When MgCd3Se3Te (Pmm2) (-0.5% biaxial strain in the (001) plane) is calculated with PET-OMAD-S (machine-learned potential), the volume is 23 Å³ per atom.